ThRu2P2 (P3221, #154) by r²SCAN → ρ_calc 9.25 g/cm^3, decomposition energy (negative if stable) 21 meV/atom, cohesive energy (E_coh) 6.18 eV atom⁻¹